hydroxylated rutile SnO2(110) with surface densities of 4.7 terminal and 4.7 bridging OH per nm², surface O atom (bonded to H and Sn, and to Ga of the adsorbate; donating an H bond to O; 0.1 Å above the adsorbate-free surface's top heavy atom) beside the adsorbed product of the step O-GaMe2* + H2O → O-GaMe(OH)* + CH4 (earlier: GaMe3 binds at O-H and loses Me as CH4), adsorbed at a surface density of 0.78 × 10¹⁴ per cm²
functional: r2SCAN on r2SCAN+rVV10 geometries
remark: the product may have lower forms
Bader charge of O (ground state): -1.32 e
Bader charge of O (with the core hole, counting its charge): -0.84 e

thermal ALD of ScSi on Sc/Si-terminated ScSi(010) (axes c < a < b) from ScCp3, then SiH3CH3, doses: 10 Pa for 2 s then 100 Pa for 10 s, with 5 s purges
functional: a mean-field microkinetic model on optB88-vdW//rev-vdW-DF2 (worse than guessing on published processes)
remark: this model missed its lab check; the model has no silicide that is richer in Si; the precursor already loosens a ligand as it lands; the model has no sink for the precursor's carbon, so any that stays limits growth; no growth of ScSi, with solid SiC favoured; that may be false, as this functional puts deposition too far uphill
net Sc growth per cycle (100 °C): 0.00 atoms/nm²
net Sc growth per cycle (200 °C): 0.00 atoms/nm²
net Sc growth per cycle (300 °C): 0.00 atoms/nm²
net Sc growth per cycle (400 °C): 0.00 atoms/nm²

an intermediate of the gas-phase reaction Mo(N(CH3)2)4 + cyclo[OSiH2OSiH2] → Mo(OSiH2OSiH2N(CH3)2)(N(CH3)2)3, singlet, with both the old and the new bonds; second reactant: a molecular model of a siloxane ring of two Si; surface modeled: silica
functional: ωB97X-V
total Hirshfeld charge on the first reactant's atoms: 0.26 e

Ga/Cu(100) (single adatom)
functional: GGA-PBEsol
remark: the same calculation in r2SCAN+rVV10 missed its lab check on barriers
hopping diffusion barrier in the easiest direction: 0.454 eV
barrier for exchange with a surface atom: 0.800 eV

ordered Hf0.5Zr0.5O2 (Pc, #7), N(O)–Ti(Hf) complex, polar orthorhombic phase, Hf and Zr in alternate (001) planes, charge 0, spin 1/2, on the O site with 2 Hf and 1 Zr at a mean 2.11 Å, about C1 symmetry, nucleus: Zr with 6 O at 2.02 to 2.27 Å and 1 N at 2.29 Å, 2.29 Å from the atom with the most spin
functional: PBEsol on HSE06 geometries
remark: this charge is never the stable one
net spin on the atom (in its Voronoi cell): -0.004 electrons

4H-silicon carbide (P63mc, #186), B(C)–Ge(Si) complex, 4H polytype, charge 0, spin 1/2, on the hexagonal site of Si and the quasi-cubic site of C, about C1 symmetry, nucleus: Si with 4 C at 1.88 to 1.89 Å, 4.81 Å from the atom with the most spin
functional: r2SCAN on HSE06 geometries
remark: rough, as it's sensitive to the k-mesh; the isotropic part lacks core polarization
isotropic ²⁹Si hyperfine coupling a: 8.24 MHz
axial ²⁹Si hyperfine coupling b (A∥ = a + 2b): -2.57 MHz

O monovacancy close to the am-Al2O3/beta-Ga2O3(-201) heterointerface, 3-coordinated site (all Al) in amorphous Al2O3, 3.1 Å away from interface 1
functional: r²SCAN
remark: one site in one model; a lower structure may be missing; the same calculation in HSE06 missed its lab check
effective correlation energy U (charge +1): -0.74 eV

AlN(0001), with OH on three in four of the top Al atoms and H2O on the rest, Hf atom (in C8H26HfN4; bonded to 4 N, and to O of the surface) of reacted Hf(NMe2)4 (turned into C8H26HfN4 (with H2 from the slab, on O)), coverage 1.00 per nm²
functional: r2SCAN+rVV10
remark: the slab has an unscreened polarization field; the surface is metastable, as it has a lower form; other products may be lower
shortest bond length Hf-N: 1.99 Å
longest bond length Hf-N: 2.26 Å
bond length Hf-O (to the surface): 2.22 Å
height above the adsorbate-free surface's top heavy atom: 2.3 Å